| Formula | Space group | Case | Theory | Result |
|---|---|---|---|---|
| strontium gold zinc silicide Sr$_{2}$Au$_{6}$ZnSi | R$\bar{3}$m | - | r2SCAN meta-GGA | plasma frequency 4.66 eV; √⟨v_F²⟩ 7.25 ×10⁵ m/s; product of electrical resistivity ρ and carrier mean free path λ 17.0 ×10⁻¹⁶ Ω m²; minimum unscreened plasma frequency 3.83 eV; maximum Drude plasma frequency 5.02 eV; ρλ product along the best axis 15.2 ×10⁻¹⁶ Ω m² |
| intermetallic TiVIr$_{2}$ | Cmcm | iridium-193 Mössbauer spectra | r2SCAN meta-GGA | Ir Mössbauer isomer shift with respect to iridium metal 1.21 mm/s |
| Gd2H2IBr3 | P3m1 | - | r²SCAN+rVV10 | distance to the convex hull 4 meV atom⁻¹; cohesive energy (E$_{coh}$) 4.04 eV/atom; D$_{calc}$ 5.99 g/cc; spin-orbit-corrected formation energy per atom -1.641 eV/atom |
| strontium gold antimonide Sr$_{3}$Au$_{2}$Sb$_{2}$ | C2/m | - | r²SCAN+rVV10 | absorptive part of the interband relative permittivity at 3 eV 7.5; absorptive part of the interband relative permittivity at 5 eV 6.1 |
| Ca10(PO4)6Te | P-3 | - | r2SCAN meta-GGA | elastic stiffness C11 131 GPa; elastic stiffness C12 51.8 GPa; elastic stiffness C13 63.3 GPa; elastic stiffness C33 180 GPa; elastic stiffness C44 44.3 GPa; elastic stiffness C14 -0.3 GPa |
| Sc3Cu2In3 | P-62m | - | r2SCAN meta-GGA | worst-axis ρ$_{0λ}$ 24.9 ×10⁻¹⁶ Ω m² |
| scandium platinum germanide ScPt$_{7}$Ge$_{2}$ | I4/mmm | - | r2SCAN meta-GGA | modulus of rigidity (G) 68.8 GPa; E 186 GPa; Poisson coefficient 0.35; D$_{calc}$ 15.9 g/cc; B 206 GPa; universal anisotropy 0.33 |
| La2Pt4ZnAs3 | P-4m2 | - | r2SCAN meta-GGA | mean Bader charge on lanthanum atoms 1.66 e; mean Bader charge on platinum atoms -0.85 e; mean Bader charge on zinc atoms 0.40 e; mean Bader charge on arsenic atoms -0.11 e |